[optB88-vdW] 1T-Nb2CS2 (space group P-3m1), sheet, 2 layers: E_vac − E_F = 5.8 eV
[MACE-MPA-0 (machine-learned potential)] MgZnO2 (space group Pmmn): ΔH_f = -2.1 eV/atom
[DFT-PBE] WAl4 (space group I4/m): density of states N(E) averaged over approximately E_F ± 0.2 eV = 0.515 states/eV per atom
[DFT-PBE] SbAs2P (space group Pm) (remark: doubtful: it includes the strain energy of another functional's geometry): mixing enthalpy with respect to R3m AsP and R3m SbAs = 50.85 meV/atom